Computed values

| compound | space group | theory | p-type pinning energy E_pin(p) − E_VBM(G₀W₀) [eV] | depth of the n-type pinning level below the G₀W₀ quasiparticle CBM [eV] |
|---|---|---|---|---|
| La₂Ta₂O₇Cl₂ | C2/m, #12 | r²SCAN for the defects, against the other code's G0W0 band edges | 1.50 | -0.22 |
| mazorite (Ba₃(PO₄)₂) | - | r²SCAN for the defects, against the other code's G0W0 band edges | 1.69 | 2.12 |
| Lu₂PdO₄ | Cmce, #64 | r²SCAN for the defects, against the other code's G0W0 band edges | 0.16 | -0.09 |
| SnGeO4 | Cmmm | r²SCAN for the defects, against the other code's G0W0 band edges | 1.39 | -1.72 |
| La2MgTiO6 | P21/c | r²SCAN for the defects, against the other code's G0W0 band edges | 1.87 | 0.62 |
| YAlO3 | Pnma | r²SCAN for the defects, against the other code's G0W0 band edges | 1.54 | 2.04 |